First-principles data

LDA run on PtAl (space group R-3m) finished: electronic density of states near the Fermi level (within about 0.2 eV) = 0.258 states/eV per atom, average vF = 9.911 10⁵ m/s
LDA run on Zr2CN (space group P4/mmm), -1.5% uniaxial strain along [001] finished: electronic density of states near the Fermi level (within about 0.2 eV) = 0.244 states/eV per atom, average vF = 8.061 10⁵ m/s, strain energy = 4.710 meV per atom, uniaxial stress (tension positive) = -8.572 GPa
PBEsol run on orthorhombic Li2Ga (space group Cmcm), +1.5% biaxial strain in the (010) plane, other dimensions held finished: electronic density of states near the Fermi level (within about 0.2 eV) = 0.246 states/eV per atom, strain energy = 1.694 meV per atom, mean in-plane normal stress in the tension-positive convention = 1.171 GPa
PBE run on orthorhombic ZrSi2CGe2 (space group Imm2) (remark: doubtful) finished: electronic density of states near the Fermi level (within about 0.2 eV) = 0.314 states/eV per atom